Simulation summary

## tetragonal Ni$_{2}$La$_{2}$O$_{5}$ [P4$_{2}$/m, tetragonal], (101) slab, 8.3 Å film
PBEsol+U results
remark: doubtful: it includes the strain energy of another functional's geometry
surface energy: 1.40 J/m²

## Pb5SSe2Te2 [C2/m], (010) surface, 8.8 Å film
HSE results
remark: doubtful: it includes the strain energy of another functional's geometry
surface energy: 0.22 J/m²

## TiVZn4 [P4/mmm], (110) surface, 7.7 Å film
MACE-MPA-0 (machine-learned potential) results
surface energy: 1.31 J/m²

## tetragonal Ag$_{5}$Se$_{4}$ [I4/m, tetragonal], (101) slab, 11.8 Å film
BEEF-vdW results
remark: doubtful: it includes the strain energy of another functional's geometry
surface energy: 0.10 J/m²